First-principles data

Task: estimate the MACE-MPA-0+D3(BJ) (machine-learned potential) result for Al3As2Sb (P63mc).
Answer: lowest ω_opt(Γ) (< 0 if imaginary) 37.27 cm-1

Q: What does SevenNet-l3i5 (machine-learned potential) give for GaIn2Sc2N5 (C2/m)?
A: The lowest ω_opt(Γ) (< 0 if imaginary) is 63.17 cm-1.

Q: What does DFT (PBEsol) give for Mn2Pt5Zn (Pbam)?
A: The lowest ω_opt(Γ) (< 0 if imaginary) is 48.95 cm-1.

Q: What does MACE-MPA-0 (machine-learned potential) give for La2GaTe (R-3m)?
A: The lowest ω_opt(Γ) (< 0 if imaginary) is 75.39 cm-1.

Task: estimate the MACE-MPA-0 (machine-learned potential) result for AlFe3Si2 (P4/mmm).
Answer: lowest ω_opt(Γ) (< 0 if imaginary) 158.4 cm-1

Task: estimate the DFT (PBEsol) result for Bi2Pd4Ca (P42/mnm).
Answer: lowest ω_opt(Γ) (< 0 if imaginary) 26.00 cm-1

Q: What does DFT (PBEsol) give for Rh5Ti (Cmmm)?
A: The lowest ω_opt(Γ) (< 0 if imaginary) is 143.7 cm-1.

Q: What does DFT (PBEsol) give for GaCu2RuSc4 (R-3m)?
A: The lowest ω_opt(Γ) (< 0 if imaginary) is 88.98 cm-1.

Task: estimate the DFT (PBEsol) result for PtNa2Te2 (Cmc21).
Answer: lowest ω_opt(Γ) (< 0 if imaginary) 16.40 cm-1

Task: estimate the DFT (PBEsol) result for BeCu2Br4 (I-42m).
Answer: lowest ω_opt(Γ) (< 0 if imaginary) 52.10 cm-1

Q: What does DFT (PBEsol) give for Ta2BaO6 (C2/m)?
A: The lowest ω_opt(Γ) (< 0 if imaginary) is 79.24 cm-1.

Task: estimate the MACE-MPA-0 (machine-learned potential) result for Cu3Ni2Pt (R-3m).
Answer: lowest ω_opt(Γ) (< 0 if imaginary) 76.93 cm-1